[r2SCAN ΔSCF on r2SCAN+rVV10 geometries] bare Ni(111), surface Ni atom (bonded to 9 Ni, and to C and Co of the adsorbate; 0.1 Å above the adsorbate-free surface's top heavy atom) beside the adsorbed product of the step CoCp(CO)2 → Co(C5H5)(CO)* + CO*, coverage 1.20 per nm² (remark: its lab check passed, but had no case like this; its calibration, in a metal, may not carry over; the product may have lower forms; about the mean of a spin-split line): Ni 2p3/2 binding energy (referenced to the Fermi level, calibrated to one measured line) = 852.21 eV